First-principles data

RbF2 (space group I4/mmm); DFT-r2SCAN; calculated minimum vertical gap between the valence and conduction bands: 2.44 eV
Er₂Ba₃O₆ (space group R-3c, No. 167); DFT-r2SCAN; ρ_calc: 7.25 g/cm³; energy relative to competing phases: 14 meV per atom
ZrSF (space group P4/nmm, No. 129); DFT-PBE; net magnetic moment μ: 0.15 μB per atom
Sr₂N (space group R-3m, No. 166); DFT-r2SCAN; volume: 29.8 Å³/atom
glaserite-type Tl2MoO4 (space group P-3m1); DFT-r2SCAN; ρ_calc: 6.83 g/cm³; energy relative to competing phases: 9 meV per atom; atomisation energy per atom: 4.69 eV per atom
TiKF₄ (space group P4/mmm, No. 123), bands: r2scan; constrained RPA (on r2SCAN's bands without spin); cRPA Hubbard U for the frontier d bands: 7.8 eV; constrained-RPA Hund's rule coupling in the frontier d manifold: 0.51 eV; U/W (cRPA, frontier d bands): 5.17; ratio (cost of electron transfer between two ions)/(orbital broadening by hopping): 5.35
Fe₃O₄F (space group P-1, No. 2); r2SCAN+U; net magnetic moment μ: 0.62 μB per atom
InCuBaSeS₂ (space group Cmcm, No. 63); r2SCAN+rVV10; shear modulus: 19 GPa; E: 50 GPa
CrPdP (space group Pnma); DFT-PBE; ρ_calc: 7.45 g/cm³; energy relative to competing phases: 113 meV per atom; atomisation energy per atom: 4.14 eV per atom; electronic DOS g(EF): 0.18 per eV per atom
ReCl₆ (space group Fm-3m, No. 225); DFT-r2SCAN; volume: 32.2 Å³/atom
Zn₅Au₄Ir (space group P4/mmm, No. 123); DFT-r2SCAN; volume: 15.2 Å³/atom
delafossite CuEuO₂; DFT-PBE; heat of formation: -2.00 eV per atom